Calculated properties

dangling bond on a Ga atom back-bonded to two Sb and one O, near the interface between Al2O3 and GaSb(001) terminated by Ga, 0.2 Å into the GaSb from interface 1, the upper cation-terminated (001) face of GaSb against Al2O3, total charge 0, reaction: Ga• + H2O → Ga-OH + H by HISS (remark: one path at one site in one model; the released atom ends up bonded, not free; more than one step, with one saddle converged; the products have a lower arrangement; not checked against measurements) → reverse barrier 1.05 eV
InN (10-10) surface, otherwise clean, reaction Ga(CH3)2* + H* → GaCH3* + CH4(g) (elimination from an adsorbed fragment; the group's CH3 leaves with the other site's H) at two bonded surface atoms (In-H and N-Ga(CH3)2), 1.61 nm² simulation cell by HSE06-D3(BJ)//r²SCAN+rVV10 (remark: not checked against measurements; a carrier lies partly on the slab's underside; its electronic state is in doubt; the surface rearranged as it relaxed) → reverse barrier (from the adsorbed products) 1.63 eV
amorphous SiO2 with 4.1 OH/nm², reaction O-H* + SiMe2(NMe2)2 → O-SiMe2(NMe2)* + HNMe2 (first ligand exchange), 1.45 nm² simulation cell by ωB97M-V//r²SCAN+rVV10 (remark: r2SCAN+rVV10 missed its lab check on barriers; a higher saddle may lie on the way; one patch of a glass that a learned potential made; other bonds change too; the saddle covers only a later part of the step; the saddle covers only part of the step) → reverse barrier (from the adsorbed products) 1.10 eV
Ge(110) with a monolayer of H (one on each outermost Ge atom), etch step (*Ge)(*GeH)2Ge• + SF4(g) → (*Ge)(*GeH)2GeF + SF3(g) (the dangling bond taking F from SF4), lateral cell size: 1.36 nm² by HSE06-D3(BJ)//r²SCAN+rVV10 with a ωB97M-V cluster correction (remark: r2SCAN+rVV10 missed its lab check on barriers; its electronic state is in doubt; semilocal DFT tends to lower or remove radicals' barriers) → reverse barrier (from the adsorbed products) 1.37 eV
threefold-coordinated N with a dangling bond (bonded to two Al and one Ga) near SiO2/Al0.25Ga0.75N interfaces on polar Al0.25Ga0.75N faces, 0.8 Å into the Al0.25Ga0.75N from interface 2, the N face, (000-1), of Al0.25Ga0.75N against SiO2, total charge 0, reaction: N-H → bare N + H on a nearby anion by r2SCAN (remark: one path at one site in one model; the end is hardly a minimum; not checked against measurements) → reverse barrier 0.01 eV, reaction energy (final less initial state) 1.10 eV
Ge(001)-(2×1) with all other surface sites capped by H, reaction Si3H8(g) → Si2H5* + SiH3* (dissociative adsorption; Si2H5 goes to the Ge atom and SiH3 to the Sn atom) at the two atoms of one dimer (bare Ge and bare Sn), 2.56 nm² simulation cell by HSE06-D3(BJ)//r²SCAN+rVV10 (remark: r2SCAN+rVV10 missed its lab check on barriers; one fragment hasn't reached its own site; other bonds change too) → reverse barrier 0.33 eV
an O vacancy near the interface of amorphous Al2O3 on ZnO(11-20), 5.5 Å into the ZnO from interface 1, total charge +2, reaction: H in the O vacancy + H on a nearby anion → the vacancy + H2 by HSE06 (remark: one path at one site in one model; not checked against measurements) → reverse barrier 0.40 eV
near-interface As dangling bond with two As-Ga back bonds in Al2O3/As-terminated GaAs(001), 0.7 Å into the GaAs from interface 1, the upper As-terminated (001) face of GaAs against Al2O3, total charge +1, reaction: As-H → bare As + H in a nearby bond by HISS (remark: one path at one site in one model; a route with other bond changes is lower; the bonds that change differ from those named; not checked against measurements) → reverse barrier 0.84 eV
clean a-Al2O3, ligand transfer O* + COCl2 → O-COCl* + Cl*, which hands Cl to a top Al atom (originally bonded to 3 O), in-plane supercell area: 1.11 nm2 by rev-vdW-DF2//r²SCAN+rVV10 (remark: not checked against measurements; a higher saddle may lie on the way; one patch of a glass that a learned potential made; the ligand ends on another atom; the saddle covers only a later part of the step; the saddle covers only part of the step) → reverse barrier 1.25 eV
Si(100)-2×1 with the dangling bond of every dimer atom saturated by one F, etch step ClF(g) → Cl (on the site's own Si) + F (on a further Si and a further Si), with the surface's Si-Si parted (the first reaction of ClF near the Si-Si dimer bond of (*Si)2(*SiF)SiF), lateral cell size: 1.18 nm² by RPBE//r²SCAN+rVV10 (remark: r2SCAN+rVV10 missed its lab check on barriers; another bond may react more easily) → reverse barrier 3.31 eV
•Ga≡As3 defect near the Al2O3/In0.5Ga0.5As(110) interface, 0.8 Å into the In0.5Ga0.5As from interface 2, the lower (110) face of In0.5Ga0.5As against Al2O3, total charge 0, reaction: Ga-H → bare Ga + H in a nearby bond by r2SCAN (remark: one path at one site in one model; the bonds that change differ from those named; the products have a lower arrangement; not checked against measurements) → reverse barrier 0.37 eV, reaction energy (final less initial state) 1.06 eV
amorphous Ta2O5 with an OH coverage of 4.7 nm⁻², etch step *Ta + *OH + HCl(g) → *Ta-Cl + H2O(g) (HCl turning OH into H2O), in-plane supercell area: 1.27 nm2 by r²SCAN+rVV10 (remark: not checked against measurements; a barrierless path may exist; a higher saddle may lie on the way; one patch of a glass that a learned potential made; the saddle covers only a later part of the step; the saddle covers only part of the step; the surface is metastable, as it has a lower form) → reverse barrier (from the adsorbed products) 0.07 eV
amorphous Si3N4 slab bearing 4.3 NH2 and 4.3 NH per square nanometer of surface, etch step (*N)3Si(NH2) + HCl(g) → (*N)3SiCl + NH3(g) (HCl replacing NH2), surface Si with pre-reaction bonds to N of 1.72, 1.75, 1.77 and 1.77 Å, of which the 1.72 Å one breaks, lateral cell area 1.16 nm² by HSE06-D3(BJ)//r²SCAN+rVV10 with a ωB97M-V cluster correction (remark: r2SCAN+rVV10 missed its lab check on barriers; a higher saddle may lie on the way; its edge-sharing tetrahedra may be unusually reactive; one patch of a glass that a learned potential made; one site of one small amorphous model; the saddle covers only a later part of the step; the saddle covers only part of the step; the surface is metastable, as it has a lower form) → reverse barrier (from the adsorbed products) 1.52 eV
O vacancy near the interface of SiO2 on Si0.5Ge0.5(001) at the in-plane lattice constant of Si, 0.9 Å into the Si0.5Ge0.5 from interface 1, total charge 0, reaction: Si-Si + HF → Si-F + H-Si by r2SCAN (remark: one path at one site in one model; not checked against measurements) → reverse barrier 2.43 eV
WO3(001) (monoclinic phase, bare surface), ligand transfer O* + Hacac → O-H* + acac*, which hands acac to a top W atom (originally bonded to 5 O), in-plane supercell area: 1.08 nm2 by RPBE//r²SCAN+rVV10 (remark: not checked against measurements; a higher saddle may lie on the way; a lower path may exist; its electronic state is in doubt; other bonds change too; the saddle covers only part of the step; the saddle may be that of another motion) → reverse barrier 0.08 eV
Cl-terminated (-111) surface of monoclinic HfO2 with 9.2 Cl atoms per nm², ligand transfer Cl* + HBr → Br* + HCl, which hands Br to a top Hf atom (originally bonded to 4 O and 3 Cl), in-plane supercell area: 1.31 nm2 by ωB97M-V//r²SCAN+rVV10 (remark: r2SCAN+rVV10 missed its lab check on barriers; a far lower form of the product probably exists; a lower path may exist; includes the strain of a crowded layer) → reverse barrier (from the adsorbed products) 1.72 eV